* Mo-decorated Σ5 (210)[001] symmetric tilt GB in face-centred cubic Cu, dopant on Cu site, 3.5 dopant atoms/nm²: r²SCAN (remark: the functionals differ on the solute's moment) magnetic moment at the Mo solute site 0.55 μ_B